{"formula": "tetragonal strontium gold manganese arsenide SrAuMnAs2", "sg": "I-4m2", "xc": "r2SCAN meta-GGA", "density of states within about 0.2 eV of the Fermi level [states/eV per atom]": 0.244, "spin polarisation near the Fermi level [%]": 58.29, "largest spin moment on one atom [μB]": 4.022}
{"formula": "hexagonal indium bismuth sulfide InBiS2", "sg": "P-6m2", "xc": "DFT (PBEsol)", "density of states within about 0.2 eV of the Fermi level [states/eV per atom]": 0.226, "mean Fermi velocity [10⁵ m/s]": 3.955}
{"formula": "Pt3Pd3Sb2", "sg": "I-4m2", "xc": "DFT (PBEsol)", "remark": "doubtful", "density of states within about 0.2 eV of the Fermi level [states/eV per atom]": 0.177}
{"formula": "orthorhombic hafnium titanium germanide HfTiGe2", "sg": "Pmma", "xc": "DFT-LDA", "density of states within about 0.2 eV of the Fermi level [states/eV per atom]": 0.442}
{"formula": "tetragonal Sn2CGe", "sg": "P-4m2", "case": "at 4 GPa", "xc": "DFT (PBEsol)", "density of states within about 0.2 eV of the Fermi level [states/eV per atom]": 0.167, "mean Fermi velocity [10⁵ m/s]": 3.983}
{"formula": "hexagonal NbGa2 intermetallic", "sg": "P6/mmm", "xc": "DFT (PBE)", "density of states within about 0.2 eV of the Fermi level [states/eV per atom]": 0.530, "mean Fermi velocity [10⁵ m/s]": 4.422}
{"formula": "trigonal NbWCN", "sg": "P3m1", "xc": "r2SCAN meta-GGA", "density of states within about 0.2 eV of the Fermi level [states/eV per atom]": 0.113}
{"formula": "rhombohedral Fe3Pb2 intermetallic", "sg": "R-3m", "xc": "DFT (PBEsol)", "density of states within about 0.2 eV of the Fermi level [states/eV per atom]": 0.607, "spin polarisation near the Fermi level [%]": -0.95, "largest spin moment on one atom [μB]": 2.217}
{"formula": "trigonal cobalt palladium silicide Co2PdSi6", "sg": "P-3m1", "xc": "DFT (PBEsol)", "density of states within about 0.2 eV of the Fermi level [states/eV per atom]": 0.242}
{"formula": "hafnium vanadium sulfide HfVS4", "case": "ultrathin sheet, in-plane uniaxial ε = +1.6%, ⊥ shortest lattice translation, other dimensions kept constant", "xc": "DFT (PBEsol)", "density of states within about 0.2 eV of the Fermi level [states/eV per atom]": 0.458, "spin polarisation near the Fermi level [%]": 83.50, "largest spin moment on one atom [μB]": 0.991, "energy relative to the unstrained cell [meV/atom]": 1.792, "uniaxial stress, positive in tension [N/m]": 1.188}
{"formula": "tetragonal GeInSbS4", "sg": "I-4m2", "xc": "DFT-LDA", "remark": "doubtful", "density of states within about 0.2 eV of the Fermi level [states/eV per atom]": 0.099}
{"formula": "orthorhombic PbZnSeTe", "sg": "Fmmm", "case": "at 4 GPa", "xc": "DFT-LDA", "density of states within about 0.2 eV of the Fermi level [states/eV per atom]": 0.440}
{"formula": "rhombohedral Ni2Al5 intermetallic", "sg": "R-3m", "case": "under biaxial strain of +1.6% in the (0001) plane, other dimensions fixed", "xc": "LAK", "density of states within about 0.2 eV of the Fermi level [states/eV per atom]": 0.338}
{"formula": "trigonal tungsten oxide WO2", "sg": "P3221", "case": "at 9 GPa", "xc": "DFT-LDA", "density of states within about 0.2 eV of the Fermi level [states/eV per atom]": 0.287}
{"formula": "tetragonal nickel gallium silicide Ni6GaSi", "sg": "P4/mmm", "case": "uniaxial [110] strain of -1%", "xc": "optB88-vdW", "density of states within about 0.2 eV of the Fermi level [states/eV per atom]": 0.916}
{"formula": "hexagonal zirconium tungsten nitride Zr3WN4", "sg": "P-6m2", "xc": "DFT (PBEsol)", "density of states within about 0.2 eV of the Fermi level [states/eV per atom]": 0.411}
{"formula": "tetragonal HfZr2CN2", "sg": "I4mm", "case": "(001) plane strained biaxially by +0.8%", "xc": "DFT (PBEsol)", "density of states within about 0.2 eV of the Fermi level [states/eV per atom]": 0.272}
{"formula": "trigonal NaGaSSe", "sg": "P3m1", "xc": "vdW-DF-cx", "density of states within about 0.2 eV of the Fermi level [states/eV per atom]": 0.578}
{"formula": "monoclinic NbW2Mo intermetallic", "sg": "Pm", "case": "at 4 GPa", "xc": "DFT (PBEsol)", "density of states within about 0.2 eV of the Fermi level [states/eV per atom]": 0.423, "mean Fermi velocity [10⁵ m/s]": 7.632}
{"formula": "rhombohedral LaSbRu2O6", "sg": "R3", "xc": "DFT (PBE)", "density of states within about 0.2 eV of the Fermi level [states/eV per atom]": 0.687}
{"formula": "monoclinic RbFePBr", "sg": "Cc", "xc": "r2SCAN meta-GGA", "remark": "doubtful", "density of states within about 0.2 eV of the Fermi level [states/eV per atom]": 0.549}
{"formula": "W2GeSi3", "sg": "Amm2", "xc": "DFT (PBEsol)", "remark": "doubtful", "density of states within about 0.2 eV of the Fermi level [states/eV per atom]": 0.114}
{"formula": "orthorhombic ZrNbIr2 intermetallic", "sg": "Amm2", "xc": "r2SCAN meta-GGA", "density of states within about 0.2 eV of the Fermi level [states/eV per atom]": 0.575, "mean Fermi velocity [10⁵ m/s]": 4.155}
{"formula": "trigonal MnFe5 intermetallic", "sg": "P-3m1", "case": "under biaxial strain of +1.5% in the (0001) plane, other dimensions fixed", "xc": "DFT-LDA", "density of states within about 0.2 eV of the Fermi level [states/eV per atom]": 1.250, "spin polarisation near the Fermi level [%]": 48.42, "largest spin moment on one atom [μB]": 2.083}